PBE0-D3(BJ)//ωB97X-D3(BJ) gives gaseous HONO (name: nitrous acid) a vertical ionisation energy (VIE) of 11.47 eV and an adiabatic ionization potential of 10.65 eV. ωB97M-V//ωB97X-D3(BJ) predicts that gaseous AlH(AsH3) (name: (arsine)hydridoaluminium) (remark: not checked against measurements; the neutral has a lower form) has a vertical ionisation energy (VIE) of 7.47 eV, an adiabatic ionization potential of 7.11 eV, a vertical electron affinity of 0.10 eV and an adiabatic electron affinity (AEA) for forming the rearranged anion of 2.02 eV. ωB97M-V//ωB97X-D3(BJ) predicts that gaseous Rh(dmae) (name: (2-dimethylaminoethoxo)rhodium) (remark: not checked against measurements; a ground state's spin is unsure; spin-contaminated) has a vertical ionisation energy (VIE) of 6.47 eV, an adiabatic ionization potential of 6.29 eV and an electron affinity E(optimized neutral) − E(optimized anion) of 0.33 eV. B2GP-PLYP-D3(BJ)//ωB97X-D3(BJ) gives gaseous Sn(OH)(Me-amd) (name: (N,N'-dimethylacetamidinato)(hydroxo)tin) (remark: not checked against measurements) a vertical ionisation energy (VIE) of 8.00 eV, an adiabatic ionization potential of 7.49 eV, an adiabatic electron affinity (AEA) for forming the rearranged anion of 0.18 eV and an anion VDE (rearranged anion structure) of 1.23 eV. r²SCAN-D4//ωB97X-D3(BJ) gives gaseous HO2 (name: hydroperoxyl radical) (remark: not checked against measurements) a vertical ionisation energy (VIE) of 11.32 eV, a vertical electron affinity of 0.21 eV and a VDE (anion) of 1.10 eV. r²SCAN-D4//ωB97X-D3(BJ) gives gaseous PdO(OH) (name: hydroxooxopalladium) (remark: not checked against measurements) a vertical ionisation energy (VIE) of 10.04 eV, an adiabatic ionization potential of 10.03 eV, a vertical electron affinity of 2.54 eV, an electron affinity E(optimized neutral) − E(optimized anion) of 2.61 eV and a VDE (anion) of 2.68 eV. CCSD(T)//ωB97X-D3(BJ) gives gaseous AlMeEt (name: ethyl(methyl)aluminium) (remark: not checked against measurements) a vertical ionisation energy (VIE) of 6.91 eV, a vertical electron affinity of 0.74 eV, an electron affinity E(optimized neutral) − E(optimized anion) of 1.03 eV and a VDE (anion) of 1.23 eV. B2GP-PLYP-D3(BJ)//ωB97X-D3(BJ) predicts that gaseous MoCl5(OH) (name: pentachloro(hydroxo)molybdenum) (remark: not checked against measurements) has a vertical ionisation energy (VIE) of 10.70 eV, an adiabatic ionization energy (AIE) including structural rearrangement of the cation of 9.43 eV, a vertical electron affinity of 3.98 eV, an electron affinity E(optimized neutral) − E(optimized anion) of 4.31 eV and a VDE (anion) of 4.33 eV. ωB97M-V//ωB97X-D3(BJ) predicts that gaseous GeMe3(OMe) (name: methoxytrimethylgermane) (remark: not checked against measurements) has a vertical ionisation energy (VIE) of 9.39 eV and an adiabatic ionization potential of 8.87 eV. r²SCAN-D4//ωB97X-D3(BJ) predicts that gaseous Ga(PH3) (name: (phosphine)gallium) (remark: not checked against measurements) has a vertical ionisation energy (VIE) of 5.69 eV, an adiabatic ionization potential of 5.58 eV, a vertical electron affinity of 0.35 eV, an electron affinity E(optimized neutral) − E(optimized anion) of 0.52 eV and a VDE (anion) of 0.55 eV. ωB97M-V//ωB97X-D3(BJ) predicts that gaseous Nb(NH2)2 (name: diamidoniobium) (remark: not checked against measurements) has a vertical ionisation energy (VIE) of 6.65 eV, an adiabatic ionization potential of 6.33 eV, a vertical electron affinity of 0.36 eV, an electron affinity E(optimized neutral) − E(optimized anion) of 0.47 eV and a VDE (anion) of 0.46 eV. B2GP-PLYP-D3(BJ)//ωB97X-D3(BJ) gives gaseous BaS (name: barium monosulfide) (remark: not checked against measurements) a vertical ionisation energy (VIE) of 6.57 eV, an adiabatic ionization potential of 6.31 eV, a vertical electron affinity of 0.72 eV, an electron affinity E(optimized neutral) − E(optimized anion) of 0.82 eV and a VDE (anion) of 0.80 eV. r²SCAN-D4//ωB97X-D3(BJ) gives gaseous ReO2Me (name: methyldioxorhenium) a vertical ionisation energy (VIE) of 9.00 eV. CCSD(T)//ωB97X-D3(BJ) predicts that gaseous TaF3Cl (name: chlorotrifluorotantalum) (remark: not checked against measurements) has a vertical ionisation energy (VIE) of 8.62 eV, an adiabatic ionization potential of 7.49 eV, a vertical electron affinity of 1.11 eV, an electron affinity E(optimized neutral) − E(optimized anion) of 2.09 eV and a VDE (anion) of 2.73 eV. PBE0-D3(BJ)//ωB97X-D3(BJ) gives gaseous (CF3CO)2O (name: trifluoroacetic anhydride) a vertical ionisation energy (VIE) of 11.56 eV and an adiabatic ionization potential of 10.91 eV. CCSD(T)//ωB97X-D3(BJ) gives gaseous SnF3 (name: tin trifluoride) (remark: not checked against measurements) a vertical ionisation energy (VIE) of 11.18 eV, an adiabatic ionization potential of 10.09 eV, a vertical electron affinity of 3.58 eV, an electron affinity E(optimized neutral) − E(optimized anion) of 4.18 eV and a VDE (anion) of 4.72 eV. PBE0-D3(BJ)//ωB97X-D3(BJ) gives gaseous Ru(cod) (name: (1,5-cyclooctadiene)ruthenium) (remark: not checked against measurements) a vertical ionisation energy (VIE) of 6.15 eV and an adiabatic ionization potential of 6.06 eV. CCSD(T)//ωB97X-D3(BJ) predicts that gaseous SnCl3(OH) (name: trichloro(hydroxo)tin) (remark: not checked against measurements) has a vertical ionisation energy (VIE) of 12.13 eV, an adiabatic ionization potential of 11.23 eV, a vertical electron affinity of 0.93 eV, an electron affinity E(optimized neutral) − E(optimized anion) of 2.16 eV and a VDE (anion) of 3.61 eV. PBE0-D3(BJ)//ωB97X-D3(BJ) gives gaseous Zn(NCO) (name: (isocyanato)zinc) (remark: not checked against measurements) a vertical ionisation energy (VIE) of 9.19 eV, an adiabatic ionization potential of 8.93 eV, a vertical electron affinity of 1.89 eV, an electron affinity E(optimized neutral) − E(optimized anion) of 2.16 eV and a VDE (anion) of 2.65 eV. CCSD(T)//ωB97X-D3(BJ) predicts that gaseous SnEtCl2 (name: dichloro(ethyl)tin) (remark: not checked against measurements) has a vertical ionisation energy (VIE) of 8.54 eV, an adiabatic ionization potential of 7.66 eV, a vertical electron affinity of 2.49 eV, an electron affinity E(optimized neutral) − E(optimized anion) of 3.11 eV and a VDE (anion) of 3.50 eV. ωB97M-V//ωB97X-D3(BJ) gives gaseous GeCl2(OH)2 (name: dichlorodihydroxygermane) (remark: not checked against measurements) a vertical ionisation energy (VIE) of 11.92 eV, an adiabatic ionization potential of 11.15 eV, an electron affinity E(optimized neutral) − E(optimized anion) of 1.37 eV and a VDE (anion) of 3.46 eV. ωB97M-V//ωB97X-D3(BJ) gives gaseous IrCp(cod) (name: (1,5-cyclooctadiene)(cyclopentadienyl)iridium) (remark: not checked against measurements) a vertical ionisation energy (VIE) of 7.21 eV and an adiabatic ionization potential of 6.68 eV. ωB97M-V//ωB97X-D3(BJ) gives gaseous Zn(NMe2) (name: (dimethylamido)zinc) (remark: not checked against measurements) a vertical ionisation energy (VIE) of 7.53 eV, an adiabatic ionization potential of 7.27 eV, a vertical electron affinity of 1.22 eV, an electron affinity E(optimized neutral) − E(optimized anion) of 1.42 eV and a VDE (anion) of 1.62 eV. PBE0-D3(BJ)//ωB97X-D3(BJ) predicts that gaseous Ta(NH2)3 (name: triamidotantalum) (remark: not checked against measurements) has a vertical ionisation energy (VIE) of 5.72 eV and an adiabatic ionization potential of 5.44 eV. PBE0-D3(BJ)//ωB97X-D3(BJ) predicts that gaseous Sb(OMe) (name: methoxoantimony) (remark: not checked against measurements) has a vertical ionisation energy (VIE) of 7.91 eV, an adiabatic ionization potential of 7.75 eV, a vertical electron affinity of 1.02 eV, an electron affinity E(optimized neutral) − E(optimized anion) of 1.13 eV and a VDE (anion) of 1.17 eV. PBE0-D3(BJ)//ωB97X-D3(BJ) predicts that gaseous Ta(OEt)4 (name: tetraethoxotantalum) (remark: not checked against measurements) has a vertical ionisation energy (VIE) of 6.13 eV, an adiabatic ionization potential of 4.24 eV, a vertical electron affinity of 0.09 eV, an electron affinity E(optimized neutral) − E(optimized anion) of 0.57 eV and a VDE (anion) of 1.01 eV. r²SCAN-D4//ωB97X-D3(BJ) predicts that gaseous WCl5(OiPr) (name: pentachloro(isopropoxo)tungsten) (remark: not checked against measurements) has a vertical ionisation energy (VIE) of 9.86 eV, a vertical electron affinity of 3.08 eV, an electron affinity E(optimized neutral) − E(optimized anion) of 3.37 eV and a VDE (anion) of 3.47 eV. ωB97M-V//ωB97X-D3(BJ) predicts that gaseous Ru(O2CH)3 (name: tris(formato)ruthenium) (remark: not checked against measurements; far from the other functionals) has a vertical ionisation energy (VIE) of 9.38 eV. r²SCAN-D4//ωB97X-D3(BJ) gives gaseous RuS3 (name: ruthenium trisulfide) (remark: not checked against measurements) a vertical ionisation energy (VIE) of 9.27 eV and a vertical electron affinity of 2.79 eV. PBE0-D3(BJ)//ωB97X-D3(BJ) gives gaseous P(OEt) (name: ethoxophosphorus) (remark: not checked against measurements) a vertical ionisation energy (VIE) of 8.20 eV, an adiabatic ionization potential of 7.81 eV, a vertical electron affinity of 0.47 eV, an electron affinity E(optimized neutral) − E(optimized anion) of 0.62 eV and a VDE (anion) of 0.73 eV. ωB97M-V//ωB97X-D3(BJ) predicts that gaseous TiCl(OEt) (name: chloro(ethoxo)titanium) (remark: not checked against measurements) has a vertical ionisation energy (VIE) of 7.34 eV, an adiabatic ionization potential of 7.05 eV, a vertical electron affinity of 0.90 eV, an electron affinity E(optimized neutral) − E(optimized anion) of 0.96 eV and a VDE (anion) of 0.98 eV. CCSD(T)//ωB97X-D3(BJ) predicts that gaseous Rh(NH2)2 (name: diamidorhodium) (remark: not checked against measurements) has a vertical ionisation energy (VIE) of 7.88 eV and a vertical electron affinity of 1.27 eV.